{"formula": "RuGe2", "sg": "#140", "xc": "HSE", "bulk modulus B_0 [GPa]": 180}
{"formula": "Cd4Ag4Bi3Sb", "sg": "#107", "xc": "GGA-PBEsol", "mass density [g/cm3]": 9.706, "mean nearest-neighbor separation [angstrom]": 2.920, "lattice parameter a [angstrom]": 6.402, "c lattice constant [angstrom]": 13.61, "avg. NN distance at the Cd site (9 neighbors) [angstrom]": 3.047}